Calculated properties

compound  symmetry  functional  remark  theoretical onset–gap separation (E_onset − E_gap) [eV]  E_onset (direct absorption, α = 10/μm) [eV]  optical absorption coefficient for vertical transitions at a wavelength of 589 nm [per μm]  limiting efficiency of a 0.5-micrometre-thick solar cell based on the direct absorption spectrum [%]
AgMn2Cl8  P-1, No. 2  r²SCAN+U+rVV10 shifted to the HSE06 gap  -  0.02  1.48  19  31.3
CsLiHgSe2  I-4m2, No. 119  r²SCAN+rVV10 shifted to the HSE06 gap  -  0.07  2.78  4.3  25.4
LiSr2CuN2  P42/mnm, No. 136  r²SCAN shifted to the HSE06 gap  -  0.29  2.52  4.2  23.3
CaMgSn2Se4  P2/m, No. 10  r²SCAN+rVV10 shifted to the HSE06 gap  -  0.89  2.59  4.1  15.0
RbTl3I4  Cmmm, No. 65  r²SCAN shifted to the HSE06 gap+SOC  -  0.08  3.20  0.00  11.9
LiGdSe2  I41/amd  r²SCAN shifted to the HSE06 gap  -  0.53  3.11  0.00  5.0
Mo3SeCl7  Cm, No. 8  r²SCAN+U+rVV10 shifted to the HSE06 gap  -  0.01  2.58  0.00  18.1
K2WBr4F2  C2/m, No. 12  r²SCAN+U+rVV10 shifted to the HSE06 gap  -  1.38  3.52  0.00  4.4
C12H10I3N2Sb  P-1, No. 2  r²SCAN+rVV10 shifted to the HSE06 gap  -  0.06  3.18  0.00  12.6
KNaMoS4  P21/m, No. 11  r²SCAN+rVV10 shifted to the HSE06 gap  -  0.31  2.56  0.00  12.7
YCuSe2  P2/m, No. 10  r²SCAN shifted to the HSE06 gap  -  0.42  2.60  2.6  16.7
KPuCl5  C2/c, No. 15  r²SCAN+rVV10 shifted to the HSE06 gap  -  0.18  4.02  0.00  7.6
V2AtBr5  C2  r²SCAN+U+rVV10 shifted to the HSE06 gap  -  0.05  2.04  12  22.1
BaSnP2Se8  P-3, No. 147  r²SCAN+rVV10 shifted to the HSE06 gap  -  0.52  1.46  23  15.2
C10H9CuN2O8  P-1, No. 2  r²SCAN+rVV10 shifted to the HSE06 gap  -  0.69  3.00  0.00  8.1
BaInAlTe4  P4/nbm, No. 125  r²SCAN shifted to the HSE06 gap+SOC  -  0.47  2.52  1.5  19.2
K4Cu2SbAs  Amm2  r²SCAN+rVV10 shifted to the HSE06 gap  -  0.50  2.62  0.55  15.8
K4Zn2SnGe  Amm2  r²SCAN shifted to the HSE06 gap  -  0.39  1.88  28  15.7
Na2SmAcTe4  P2/m, No. 10  r²SCAN+rVV10 shifted to the HSE06 gap  4f levels left out  0.70  2.82  0.044  7.9
KHg2AlS4  I222, No. 23  r²SCAN+rVV10 shifted to the HSE06 gap  -  0.63  3.71  0.00  3.6
GeIr2Se5  P2/m, No. 10  r²SCAN+rVV10 shifted to the HSE06 gap  -  0.26  2.27  7.2  23.8
KRhF5  Imma  r²SCAN shifted to the HSE06 gap  -  0.47  3.35  0.00  2.3
BaLaON  Pmc21, No. 26  r²SCAN shifted to the HSE06 gap  -  0.84  3.28  0.00  8.0
Rb2WI2Br4  I4/mmm, No. 139  r²SCAN+U+rVV10 shifted to the HSE06 gap  -  1.01  2.37  0.59  12.2
LiCa2LaTe4  P2/m, No. 10  r²SCAN+rVV10 shifted to the HSE06 gap  -  1.07  2.90  0.22  9.3
CuInHfTe3  Cmcm, No. 63  r²SCAN+rVV10 shifted to the HSE06 gap  -  0.04  1.26  39  11.1
C13H13ClCuN2O2  P-1, No. 2  r²SCAN+rVV10 shifted to the HSE06 gap  -  0.06  2.67  0.00  10.9
LaGaO2S  P4mm  r²SCAN shifted to the HSE06 gap  -  0.52  4.67  0.00  6.9
LiTl2AgTe4  I-4, No. 82  r²SCAN+rVV10 shifted to the HSE06 gap  -  0.03  1.58  39  24.9
Rb2K2IrO4  C2/m, No. 12  r²SCAN shifted to the HSE06 gap  -  0.01  4.02  0.00  6.9
Tl4La3CeSe8  R-3m, No. 166  r²SCAN+rVV10 shifted to the HSE06 gap  -  1.71  4.26  0.00  3.1
Cs2CoI5  I4mm  r²SCAN+U+rVV10 shifted to the HSE06 gap  -  0.06  0.62  4.3  9.6